DFT results

Compound & Case & Functional & Shortest bond from adsorbate N to surface Ge [Å] & Largest change in N-H bond length on adsorption [Å] \\
\hline
NH2 adsorbed on bare rutile GeO2(110) & coverage 0.93 per nm², intact & r2SCAN+rVV10 & 1.99 & -0.003 \\